PBEsol ΔSCF on r²SCAN+rVV10 geometries gives a C atom (in C5H5; bonded to H and 2 C, and to Cu of the surface; one of 4 alike) of reacted MgCp2 (split into C5H5Mg (on Cu) and C5H5 (on Cu)) on adsorbate-free Cu (100) facet (adsorbate coverage of 0.99 per nm²) (remark: its lab check passed, but had no case like this; other products may be lower) a binding energy of the C 1s photoemission line (zero at the Fermi level, calibrated using one measured line) of 284.21 eV. PBEsol ΔSCF on r²SCAN+rVV10 geometries gives a C atom (in C2H6N; bonded to 3 H and N; one of 2 alike) of the adsorbed product of the step Ti(NMe2)4 → Ti(NMe2)3* + NMe2* on adsorbate-free Ni (111) facet (adsorbate coverage of 1.20 per nm²) (remark: its lab check passed, but had no case like this; the product may have lower forms) a binding energy of the C 1s photoemission line (zero at the Fermi level, calibrated using one measured line) of 284.97 eV.